DFT results

Compound & Symmetry & Functional & Largest atomic spin magnetic moment [Bohr magnetons] \\
\hline
PdCuNa$_4$F$_8$ & P$\bar{1}$ & PBEsol+U & 0.763 \\